DFT results

reactant complex of the gas-phase protolysis MoH2(EtCp)2 + HI → MoH(EtCp)2I + H2, multiplicity = 1 / r2SCAN-D4//ωB97X-D3(BJ) (remark: not checked against measurements) / enthalpy at 298 K with respect to the infinitely separated reactants: -38.4 kJ mol⁻¹
the product complex of the gas-phase abstraction WCl6 + GeH3 → WCl5 + GeH3Cl, doublet / r2SCAN-D4//ωB97X-D3(BJ) (remark: not checked against measurements; strong spin-orbit coupling is left out) / enthalpy at 298 K with respect to the infinitely separated reactants: -177.2 kJ mol⁻¹